Computed values

* Rb4AuI2Cl (space group P2/m), S substituting for Cl, 1 in 4: WC M_tot per cell 1 μB, largest single-site spin moment (m_max) 0.867 μB
* HfZrTiTe6 (space group P3m1), neutral Hf vacancy, 36-atom cell: HSE06+D3(BJ) electronic density of states near the Fermi level (within about 0.4 eV) 0.312 states/eV per atom